First-principles data

Formula	Space group	Case	Method	Remark	Result
NiPdGe$_2$	-	(100) film, about 9 Å thick, orientation given in the ordered crystal's axes, with iridium in place of the outermost nickel	r²SCAN	-	work function 4.8 eV
CdZnSe2	R3m	(11-20) surface, 6.2 Å film	PBE	doubtful: it includes the strain energy of another functional's geometry	surface energy 0.3 J/m²